crystal  symmetry  system  method  remark  computed bandgap [eV]  measured
Fe₃Si (triiron silicide)  P6₃/mmc  (0001) face, 6.1-Å-thick slab  PBEsol+DMFT  -  0.00  bulk Fe3Si (Fm-3m): band gap 0 eV (metallic, no gap)
Zr₂I₅Br  Amm2  -  r²SCAN+D3(BJ)  doubtful: the gap is so narrow that the bands may be crossed or inverted  0.14  -
PbCuF4  C2/m  (010) surface, 11.5 Å film  DFT-r2SCAN  doubtful: the cells may differ in a second way, such as a distortion that only some of them made, so their differences needn't come from the stated change  1.46  -
Ca₃W₂N₆  -  (101)-oriented film, approximately 8 Å thick, indexed in the ordered unit cell, with P on the outermost N sites  optB88-vdW  -  0.77  -